When Cr1 O1 P1 Si1 (P4/nmm, No. 129) is calculated with DFT-r2SCAN, the mean Bader basin volume V_Bader of Cr is 12.1 Å3, the mean Bader basin volume V_Bader of Si is 13.8 Å3, the mean Bader basin volume V_Bader of P is 25.0 Å3 and the mean Bader basin volume V_Bader of O is 14.2 Å3.